compound & space group & case & theory & remark & result \\
\hline
(100) Si$_5$C surface & #119 & slab thickness 7.1 Å, H-passivated & PBEsol & - & E$_{vac}$ − E$_{VBM}$ 4.03 eV \\
GaAlNP & P3m1 & Pb substituting for Ga, under +2% of biaxial strain in the (0001) plane (on the ordered crystal's own axes), 1 in 9 & PBEsol & - & calculated energy gap between occupied and unoccupied states 0.000 eV \\
InGaAlN3 & P21 & (001) surface, 9.8 Å film & PBE0@PBE & - & calculated lowest direct band-gap energy E$_{dir}$ 3.490 eV \\
BiIn2SbTe6 & Cm & sheet, 1 layer & rev-vdW-DF2 & doubtful & conduction band minimum below the vacuum level 5.09 eV \\